First-principles data

ωB97M-V//ωB97X-D3(BJ) predicts that gaseous Zn(GeH3)Cl (name: chloro(germyl)zinc) has a proportion of Ge 4p character in the vertically ionised molecular orbital of 50 %, a proportion of Cl 3p character in the vertically ionised molecular orbital of 19 %, a proportion of Zn 4s character in the vertically ionised molecular orbital of 11 %, a proportion of H 1s character in the vertically ionised molecular orbital of 9 %, a weight of the vertical-ionisation hole orbital outside the span of the occupied free-atom shells of 8 % and a r_rms of the orbital vacated on vertical ionisation of 2.1 Å.
ωB97M-V//ωB97X-D3(BJ) predicts that gaseous GeBr (name: bromogermylidyne radical) has a proportion of Ge 4p character in the vertically ionised molecular orbital of 85 %, a proportion of Br 4p character in the vertically ionised molecular orbital of 11 % and a r_rms of the orbital vacated on vertical ionisation of 1.8 Å.
ωB97M-V//ωB97X-D3(BJ) predicts that gaseous Hf(GeH3)Cl3 (name: trichloro(germyl)hafnium) has a proportion of Ge 4p character in the vertically ionised molecular orbital of 53 %, a proportion of Hf 5d character in the vertically ionised molecular orbital of 20 %, a proportion of H 1s character in the vertically ionised molecular orbital of 11 %, a proportion of Hf 6s character in the vertically ionised molecular orbital of 6 %, a weight of the vertical-ionisation hole orbital outside the span of the occupied free-atom shells of 6 % and a r_rms of the orbital vacated on vertical ionisation of 1.7 Å.
ωB97M-V//ωB97X-D3(BJ) gives gaseous GaMe2(GeH3) (name: (germyl)dimethylgallium) a proportion of Ge 4p character in the vertically ionised molecular orbital of 41 %, a proportion of C 2p character in the vertically ionised molecular orbital of 21 %, a proportion of Ga 4p character in the vertically ionised molecular orbital of 15 %, a proportion of H 1s character in the vertically ionised molecular orbital of 13 %, a weight of the vertical-ionisation hole orbital outside the span of the occupied free-atom shells of 5 % and a r_rms of the orbital vacated on vertical ionisation of 2.1 Å.
ωB97M-V//ωB97X-D3(BJ) predicts that gaseous GeMe2F (name: fluorodimethylgermanium) has a proportion of Ge 4p character in the vertically ionised molecular orbital of 51 %, a proportion of Ge 4s character in the vertically ionised molecular orbital of 16 %, a proportion of C 2p character in the vertically ionised molecular orbital of 14 %, a proportion of F 2p character in the vertically ionised molecular orbital of 6 %, a proportion of H 1s character in the vertically ionised molecular orbital of 6 % and a weight of the vertical-ionisation hole orbital outside the span of the occupied free-atom shells of 4 %.